Simulation summary

RPBE run on silicon dangling bond back-bonded to three carbon atoms near the interface of SiO₂ with the (11̄00) face of 4H-SiC, 0.2 Å into the 4H-SiC from interface 1, total charge 0, reaction: Si• + HF → Si-F + H (remark: one path at one site in one model; the released atom ends up bonded, not free; a higher saddle may be missing; not checked against measurements) finished: energy of the transition state with respect to the neutral dangling bond plus free HF = 0.80 eV